First-principles data

V_O in a-InGaZnO4 (cooling rate 270 K/ps) (168-atom sample no. 3) was studied in r²SCAN + transition-state theory (remark: a learned potential made the glass; not checked against measurements; corrected for the glass's own relaxation), where its activation energy of the defect's diffusivity (charge +2, 100 to 400 °C) equals 1.37 eV and its log10 of the diffusivity's Arrhenius prefactor in cm²/s (charge +2, 100 to 400 °C) equals -1.9.